DD-RSH-CAM predicts that In-site Ir (Ir_In) in tetragonal indium aluminum phosphide (InAlP2) (P-4m2) has a luminescence band width at 300 K for capture of a hole by the defect with charge -1 of 0.25 eV.

rev-vdW-DF2//r²SCAN+rVV10 gives the reaction Si-H* + Zr(NEtMe)4 → Si-NEtMe* + ZrH(NEtMe)3 (ligand's swap with surface hydrogen) on Si(100)-(2×1):H (one H per dimer atom) (1.18 nm² cell) (remark: not checked against measurements) an initial-state adsorption energy ΔE_ads (negative if energetically favourable) of -0.88 eV, a ΔE from infinitely separated reactants to infinitely separated products of 0.39 eV, a ΔE_rxn from separated reactants to products still adsorbed on the surface of -0.52 eV and an energy of desorption of the volatile reaction product of 0.91 eV.